beta-Ge<sub>3</sub>N<sub>4</sub> by GGA-PBE -> cell volume per atom 12.9 A^3/atom
As1 Ga1 In4 Sb4 in R-3m, #166 by PET-OMAD-S (machine-learned potential) -> cell volume per atom 25.5 A^3/atom
Hf1 Pt3 Se8 in C2/m, #12 by PBE+D3(BJ) -> cell volume per atom 21.8 A^3/atom
W3Mo2Si10 in C2/m by GGA-PBE -> cell volume per atom 13.6 A^3/atom
SnPbSi6 in R3m by GFN1-xTB (tight binding) -> cell volume per atom 24.6 A^3/atom
Bi1 Li3 in P6<sub>3</sub>/mmc, #194 by PET-OMat-S (machine-learned potential) -> cell volume per atom 21.2 A^3/atom
S1 Sb1 Zn1 in Pnma, #62 by GGA-PBEsol -> cell volume per atom 25.0 A^3/atom
In3PAs2 in P3m1, -2% uniaxial strain along [0001] by PET-OMat-S (machine-learned potential) -> cell volume per atom 28.2 A^3/atom